| Crystal | Space group | System | Theory | Result |
|---|---|---|---|---|
| Cs2S3 | Cmc21 | [010]–[001] shear strain: +3.6% | GGA-PBEsol | calculated smallest direct gap 1.347 eV |
| BaSrHf2S6 | P-6m2 | - | GGA-PBE | energy of formation -1.75 eV per atom |